DFT results

Within AM05, substitutional Sb on the Pb site (SbPb) in pyrite-type lead dioxide (1 in every 8 substituted) (remark: doubtful) is found to have a ΔE_sub of -2.32 eV.